Computed values

hydrogenated amorphous carbon (a-C:H) with 36% H (modelled as C96H54), one H2 molecule, at one cell's bottleneck, centred 1.87 Å from the nearest atom of the undisturbed glass, closest contact H to H 1.81 Å by r2SCAN+rVV10 (remark: the glass is a bond-switching model) => distance covered in the barrier-crossing hop 4.4 Å, maximum net displacement of a glass atom in the jump over the barrier 0.2 Å, saddle-point energy of that single hop relative to its higher-energy endpoint (lower-precision settings) 0.29 eV, single-hop migration barrier from the deeper site (coarser settings) 0.34 eV
a-SiO2, one CO2 molecule, at one cell's bottleneck, in a ring of 9 Si and 9 O atoms, centred 2.2 Å from the nearest atom of the undisturbed glass, closest contact C to O 2.49 Å by r2SCAN+rVV10 (remark: a learned potential made the glass) => distance covered in the barrier-crossing hop 3.3 Å, maximum net displacement of a glass atom in the jump over the barrier 0.3 Å, saddle-point energy of that single hop relative to its higher-energy endpoint (lower-precision settings) 0.09 eV, single-hop migration barrier from the deeper site (coarser settings) 0.63 eV
a-TiO2, one He atom, at one cell's bottleneck, in a ring of 4 Ti and 4 O atoms, centred 1.87 Å from the nearest atom of the undisturbed glass, closest contact He to O 2.00 Å by r2SCAN+rVV10 (remark: a learned potential made the glass) => distance covered in the barrier-crossing hop 3.9 Å, maximum net displacement of a glass atom in the jump over the barrier 0.2 Å, saddle-point energy of that single hop relative to its higher-energy endpoint (lower-precision settings) 0.38 eV, single-hop migration barrier from the deeper site (coarser settings) 1.05 eV
amorphous organosilicate dielectric (SiCOH) containing one -CH3 group per silicon atom (simulated as Si22C22O33H66), one HF molecule, at one cell's bottleneck, centred 1.89 Å from the nearest atom of the undisturbed glass, closest contact H to H 2.02 Å by r2SCAN+rVV10 (remark: the glass is a bond-switching model; a lower path may be missing; the top is approximate, as no saddle converged) => distance covered in the barrier-crossing hop 2.7 Å, maximum net displacement of a glass atom in the jump over the barrier 1.8 Å, saddle-point energy of that single hop relative to its higher-energy endpoint (lower-precision settings) 0.24 eV, single-hop migration barrier from the deeper site (coarser settings) 0.37 eV
Si32P4O74 supercell representing PSG with Si/P = 8, one He atom, at one cell's bottleneck, in a ring of 9 Si, 1 P and 10 O atoms, centred 2.14 Å from the nearest atom of the undisturbed glass, closest contact He to O 2.33 Å by r2SCAN+rVV10 (remark: the glass is a bond-switching model) => distance covered in the barrier-crossing hop 3.9 Å, maximum net displacement of a glass atom in the jump over the barrier 0.1 Å, saddle-point energy of that single hop relative to its higher-energy endpoint (lower-precision settings) 0.16 eV, single-hop migration barrier from the deeper site (coarser settings) 0.25 eV
amorphous silicon oxycarbide with 9% C and no H (modelled as Si42C10O64), one Cl2 molecule, at one cell's bottleneck, in a ring of 7 Si and 7 O atoms, centred 2.24 Å from the nearest atom of the undisturbed glass, closest contact Cl to O 2.63 Å by r2SCAN+rVV10 (remark: the glass is a bond-switching model; for the intact gas, which may also react with the glass) => distance covered in the barrier-crossing hop 7.1 Å, maximum net displacement of a glass atom in the jump over the barrier 0.3 Å, saddle-point energy of that single hop relative to its higher-energy endpoint (lower-precision settings) 1.05 eV, single-hop migration barrier from the deeper site (coarser settings) 2.45 eV
amorphous SiCN:H with a hydrogen content of 39 at.% (simulation cell Si36N22C28H54), one He atom, at one cell's bottleneck, centred 2.11 Å from the nearest atom of the undisturbed glass, closest contact He to H 2.24 Å by r2SCAN+rVV10 (remark: the glass is a bond-switching model) => distance covered in the barrier-crossing hop 6.8 Å, maximum net displacement of a glass atom in the jump over the barrier 0.0 Å, saddle-point energy of that single hop relative to its higher-energy endpoint (lower-precision settings) 0.07 eV, single-hop migration barrier from the deeper site (coarser settings) 0.08 eV
Si52N56H16 supercell representing Si-rich amorphous SiN:H with 13 at% H, one H2O molecule, at one cell's bottleneck, in a ring of 8 Si and 6 N atoms, centred 1.73 Å from the nearest atom of the undisturbed glass, closest contact H to H 1.19 Å by r2SCAN+rVV10 (remark: the glass is a bond-switching model; for the intact gas, which may also react with the glass) => distance covered in the barrier-crossing hop 2.6 Å, maximum net displacement of a glass atom in the jump over the barrier 0.8 Å, saddle-point energy of that single hop relative to its higher-energy endpoint (lower-precision settings) 0.31 eV, single-hop migration barrier from the deeper site (coarser settings) 2.41 eV
amorphous Si28B24N54C8H10 cell representing SiBCN with 8 at.% H, one He atom, at one cell's bottleneck, in a ring of 4 Si, 5 B and 9 N atoms, centred 1.82 Å from the nearest atom of the undisturbed glass, closest contact He to H 1.91 Å by r2SCAN+rVV10 (remark: the glass is a bond-switching model) => distance covered in the barrier-crossing hop 3.6 Å, maximum net displacement of a glass atom in the jump over the barrier 0.0 Å, saddle-point energy of that single hop relative to its higher-energy endpoint (lower-precision settings) 0.01 eV, single-hop migration barrier from the deeper site (coarser settings) 0.14 eV
a-HfSiO4, one triplet O2 molecule, at one cell's bottleneck, in a ring of 1 Hf, 5 Si and 6 O atoms, centred 1.89 Å from the nearest atom of the undisturbed glass, closest contact O to O 2.37 Å by r2SCAN+rVV10 (remark: a learned potential made the glass; the search can miss sites where the gas takes an electron or reacts) => distance covered in the barrier-crossing hop 4.0 Å, maximum net displacement of a glass atom in the jump over the barrier 0.4 Å, saddle-point energy of that single hop relative to its higher-energy endpoint (lower-precision settings) 0.76 eV, single-hop migration barrier from the deeper site (coarser settings) 1.34 eV
BPSG oxide with atomic ratios B/Si = 3/14 and P/Si = 2/14 (simulation cell Si28B6P4O75), one H2O molecule, at one cell's bottleneck, in a ring of 6 Si, 1 B, 1 P and 8 O atoms, centred 2.13 Å from the nearest atom of the undisturbed glass, closest contact H to O 1.77 Å by r2SCAN+rVV10 (remark: the glass is a bond-switching model; a lower path may be missing) => distance covered in the barrier-crossing hop 2.3 Å, maximum net displacement of a glass atom in the jump over the barrier 0.6 Å, saddle-point energy of that single hop relative to its higher-energy endpoint (lower-precision settings) 0.07 eV, single-hop migration barrier from the deeper site (coarser settings) 0.48 eV
FSG (SiOF) with 7 at.% F (modeled as Si36F8O68), one H2O molecule, at one cell's bottleneck, in a ring of 7 Si and 7 O atoms, centred 2.08 Å from the nearest atom of the undisturbed glass, closest contact H to O 2.17 Å by r2SCAN+rVV10 (remark: the glass is a bond-switching model; one of the path's saddles is unconfirmed, so the barrier may be too low) => distance covered in the barrier-crossing hop 3.9 Å, maximum net displacement of a glass atom in the jump over the barrier 0.5 Å, saddle-point energy of that single hop relative to its higher-energy endpoint (lower-precision settings) 0.12 eV, single-hop migration barrier from the deeper site (coarser settings) 0.56 eV
OSG (SiCOH) with two methyl groups per three Si atoms (modeled as Si27C18O45H54), one Kr atom, at one cell's bottleneck, centred 2.53 Å from the nearest atom of the undisturbed glass, closest contact Kr to H 2.77 Å by r2SCAN+rVV10 (remark: the glass is a bond-switching model) => distance covered in the barrier-crossing hop 5.3 Å, maximum net displacement of a glass atom in the jump over the barrier 1.4 Å, saddle-point energy of that single hop relative to its higher-energy endpoint (lower-precision settings) 0.23 eV, single-hop migration barrier from the deeper site (coarser settings) 0.47 eV
a-Ta2O5, one H2 molecule, at one cell's bottleneck, in a ring of 5 Ta and 5 O atoms, centred 1.48 Å from the nearest atom of the undisturbed glass, closest contact H to O 2.12 Å by r2SCAN+rVV10 (remark: a learned potential made the glass) => distance covered in the barrier-crossing hop 3.8 Å, maximum net displacement of a glass atom in the jump over the barrier 0.3 Å, saddle-point energy of that single hop relative to its higher-energy endpoint (lower-precision settings) 0.40 eV, single-hop migration barrier from the deeper site (coarser settings) 0.74 eV
a-Si2N2O, one H2 molecule, at one cell's bottleneck, in a ring of 5 Si and 5 N atoms, centred 2.09 Å from the nearest atom of the undisturbed glass, closest contact H to O 2.21 Å by r2SCAN+rVV10 (remark: a learned potential made the glass) => distance covered in the barrier-crossing hop 4.0 Å, maximum net displacement of a glass atom in the jump over the barrier 0.3 Å, saddle-point energy of that single hop relative to its higher-energy endpoint (lower-precision settings) 0.24 eV, single-hop migration barrier from the deeper site (coarser settings) 0.93 eV
amorphous SiCN:H with a hydrogen content of 21 at.% (simulation cell Si46N32C26H28), one Ar atom, at one cell's bottleneck, in a ring of 11 Si, 5 C and 6 N atoms, centred 1.69 Å from the nearest atom of the undisturbed glass, closest contact Ar to H 2.24 Å by r2SCAN+rVV10 (remark: the glass is a bond-switching model) => distance covered in the barrier-crossing hop 4.8 Å, maximum net displacement of a glass atom in the jump over the barrier 0.2 Å, saddle-point energy of that single hop relative to its higher-energy endpoint (lower-precision settings) 0.75 eV, single-hop migration barrier from the deeper site (coarser settings) 0.85 eV